{"compound": "Ge₂Hf₃SiW₃", "space_group": "P6̄2m", "method": "MACE-MPA-0 (machine-learned potential)", "formation energy [eV per atom]": -0.52}
{"compound": "CsNa₂RbTe₄Ti", "space_group": "P2", "method": "LDA", "formation energy [eV per atom]": -0.89}
{"compound": "AgAlSe₂", "space_group": "R3̄m", "method": "MACE-MPA-0 (machine-learned potential)", "formation energy [eV per atom]": -0.51}
{"compound": "Sc2Au2CuZnAl2", "space_group": "P-4m2", "method": "r2SCAN", "formation energy [eV per atom]": -0.60}